Calculated properties

crystal; symmetry; method; interband ε2 (3 eV); interband ε2 (5 eV)
Ra2YIrO6; Fm-3m; r²SCAN; 1.5; 0.63
Sr2Ca2In2N; I41/amd; r²SCAN; 9.4; 4.7